Calculated properties

Crystal	Symmetry	System	Functional	Remark	CO adsorption energy (RPA) [eV]
LiAg3	I4/mmm	(112) surface	RPA, on RPBE's structures	relaxed again to a volume 8% larger than its try's	-0.20
TaPt6Al	P4/mmm, tetragonal	(001)-oriented surface	RPA, on RPBE's structures	-	-1.65
Zr9O2N4	P-3c1	(0001) surface	RPA, on RPBE's structures	-	-2.28
Nb3Al2	P4/mbm, tetragonal	(100)-oriented surface	RPA, on RPBE's structures	-	-2.57
NiSi2 (nickel disilicide)	Fm-3m, cubic	(111)-oriented surface	RPA, on RPBE's structures	-	0.32
UCrC2	Pnma	(001) surface	RPA, on RPBE's structures	-	-2.10
NiIr3Si2	P-4m2, tetragonal	(100)-oriented surface	RPA, on RPBE's structures	-	-1.75
zinc-blende GaAs	F-43m	(110) surface, sites: 1	RPA, on RPBE's structures	-	-0.13
Ti4ON	I41md, tetragonal	(101)-oriented surface	RPA, on RPBE's structures	-	-3.19
Nb3Ru4Zn	P4/mmm, tetragonal	(001)-oriented surface	RPA, on RPBE's structures	-	-1.56
La2Ni4CuGe3	P-4m2, tetragonal	(001)-oriented surface	RPA, on RPBE's structures	-	-1.96
LaRh2Al3	P6/mmm	(11-21) surface, sites: 2	RPA, on RPBE's structures	-	-1.18
YB6 (yttrium hexaboride)	Pm-3m, cubic	(111)-oriented surface	RPA, on RPBE's structures	-	-0.68
Tm2Ni2Pb	Cmmm, orthorhombic	(010)-oriented surface	RPA, on RPBE's structures	-	-1.72
ZrTi2Ge	Cmcm, orthorhombic	(010)-oriented surface	RPA, on RPBE's structures	-	-1.31
TaNbMo	Fmm2, orthorhombic	(001)-oriented surface	RPA, on RPBE's structures	-	-2.47
NbWB2	Amm2, orthorhombic	(111)-oriented surface	RPA, on RPBE's structures	-	-1.48
Hf3TiIn2C2	P3m1, trigonal	(0001)-oriented surface	RPA, on RPBE's structures	-	-2.36
Mg3Rh4Sn	Im-3m, cubic	(110)-oriented surface, sites: 2	RPA, on RPBE's structures	-	-1.81
Rh2Pt	Pnma, orthorhombic	(001)-oriented surface	RPA, on RPBE's structures	-	-1.60
Tb2NiSi	Amm2	(001) surface	RPA, on RPBE's structures	-	-2.09
ZrTa2Al4	I4/mmm	(101) surface	RPA, on RPBE's structures	-	-1.34
β-diniobium nitride	P-31m, trigonal	(10-11)-oriented surface	RPA, on RPBE's structures	-	-3.12
YZr2Sn	Cmcm, orthorhombic	(010)-oriented surface	RPA, on RPBE's structures	-	-0.63
Cu3Au-type Ag3Au	-	(111)-oriented surface	RPA, on RPBE's structures	-	-0.09
LaRh2B2N	I4/mmm, tetragonal	(112)-oriented surface	RPA, on RPBE's structures	-	-1.88
Nb2AlB6	P6/mmm, hexagonal	(0001)-oriented surface	RPA, on RPBE's structures	-	-0.21
hafnium indium carbide MAX phase	-	(0001)-oriented surface	RPA, on RPBE's structures	-	-2.38
CuZn2InSe4	I-42m	(001) surface, sites: 1	RPA, on RPBE's structures	-	-0.07
CsCl-type HfRh	-	(110)-oriented surface	RPA, on RPBE's structures	-	-1.22
L10 FeNi	P4/mmm	(101) surface, sites: 2	RPA, on RPBE's structures	-	-0.86
LaGeBi	Cmcm, orthorhombic	(111)-oriented surface	RPA, on RPBE's structures	-	-0.39